First-principles data

crystal, symmetry, case, theory, energy of formation [eV]
Al2La2I, P6_3/mmc, "neutral point defect V_La, relative to the pure elements, supercell of 40 atoms", DFT-r2SCAN, 2.81